Calculated properties

1. cubic Ni₂SiO₄ in #227: Boltzmann equation in r2SCAN+U wave-like tunneling fraction of the lattice thermal conductivity at 300 K from the Boltzmann transport equation with r2SCAN+U 2.00 %, average phonon linewidth-to-frequency ratio at 300 K from the Boltzmann transport equation with r2SCAN+U 1.00 %